Computed values

crystal, space group, method, result
Ag₂CuAsSe₄, #82, DFT-r2SCAN, photon-energy span of the hyperbolic band 0.00 eV; chroma 9; L* 61; CIELAB red–green component -1; CIE 1976 colour parameter b* -9; solar absorptance αs (flat surface) 67 %
ordered W₀.₂₅Mo₀.₇₅, #225, DFT-r2SCAN, photon-energy span of the hyperbolic band 0.00 eV; chroma 3; L* 80.2; CIELAB red–green component 2; CIE 1976 colour parameter b* -2; smallest principal value of ħω_p 7.39 eV
ZrPd6Cu, P4/mmm, DFT-r2SCAN, photon-energy span of the hyperbolic band 0.00 eV; chroma 4; L* 80.3; CIELAB red–green component 0.00; CIE 1976 colour parameter b* -4; smallest principal value of ħω_p 3.92 eV
mitrofanovite Pt3Te4, R-3m, r2SCAN+D4, photon-energy span of the hyperbolic band 0.00 eV; chroma 4; L* 85; CIELAB red–green component -2; CIE 1976 colour parameter b* 3; smallest principal value of ħω_p 3.00 eV
TiTa, #11, DFT-r2SCAN, photon-energy span of the hyperbolic band 0.00 eV; chroma 4; L* 79; CIELAB red–green component 0.00; CIE 1976 colour parameter b* 4; smallest principal value of ħω_p 2.77 eV
full-Heusler Pd₂MnSn, -, DFT-r2SCAN, photon-energy span of the hyperbolic band 0.00 eV; chroma 13.7; L* 69; CIELAB red–green component 12; CIE 1976 colour parameter b* 6; smallest principal value of ħω_p 6.79 eV
AlB2-type VB2, P6/mmm, DFT-r2SCAN, photon-energy span of the hyperbolic band 0.00 eV; chroma 8; L* 75; CIELAB red–green component 8; CIE 1976 colour parameter b* 0.6; smallest principal value of ħω_p 5.80 eV
PdSbSe, P213, DFT-r2SCAN, photon-energy span of the hyperbolic band 0.00 eV; chroma 5; L* 73; CIELAB red–green component 3; CIE 1976 colour parameter b* -4; smallest principal value of ħω_p 2.92 eV